Calculated properties

DFT (LDA) run on Sc3IrO7 [C222_1] (remark: not the ground state) finished: density of states within about 0.4 eV of the Fermi level = 0.462 states/eV per atom, spin polarisation near the Fermi level = -11.47 %, largest spin moment on one atom = 0.745 μB
DFT-PBEsol run on CdMg2S2Se [Cm] finished: electron effective mass = 0.18 m_e
DFT-HSE06 run on Pb2CN2BrCl [Cm] finished: volume = 23 Å³/atom
TM run on L12 TaCo3 [Pm-3m], cobalt-site beryllium, 4.17% Be substitution finished: density of states within about 0.4 eV of the Fermi level = 0.846 states/eV per atom
DFT (LDA) run on ordered GaP0.625Sb0.375 [R3], neutral phosphorus-on-gallium antisite defect (next to 2 P and 2 Sb), 32-atom host supercell finished: calculated gap between filled and empty levels = 0.000 eV
DFT-HSE06 run on Hf3Zr2ScCoBi2 [Ama2] finished: volume = 22 Å³/atom
DFT-PBEsol run on MgSeO4 [I-4] finished: shear modulus (Hill average) = 6.67 GPa, Young's modulus (Hill average) = 16.96 GPa, elastic constant C11 = 27.05 GPa, elastic constant C12 = -0.03 GPa, elastic constant C13 = 10.12 GPa
DFT-r2SCAN run on Ti2CoIn [C2/m], (100) surface, 18.5 Å film finished: mean distance to the nearest neighbour = 2.440 Å, distance between the film's outermost nuclei = 17.78 Å, shortest distance between two atoms = 2.173 Å